Calculated properties

When rocksalt MgO with 4 Mg replaced by Ba in a supercell of 16 formula units (one quasirandom arrangement, vanishing stress tensor, sp. gr. P1) is calculated with r2SCAN+rVV10 (remark: not checked against measurements; the rock-salt cell is probably only metastable; the rock-salt cell is partly reconstructed), the Ba weight at the conduction band minimum (CBM) is 0.16.